formula	symmetry	functional	C<sub>44</sub> [GPa]	Poisson's ratio (Hill)	longitudinal sound speed in the polycrystalline material [km s⁻¹]	aggregate shear-wave velocity V<sub>S</sub> [km s⁻¹]	Debye temperature from elastic constants [K]
ZrCoP	F-43m, no. 216	WC	82.61	0.289	6.721	3.661	492.9
SrAl2PbO6	P4/mmm	SevenNet-l3i5 (machine-learned potential)	64.90	0.342	5.995	2.938	438.7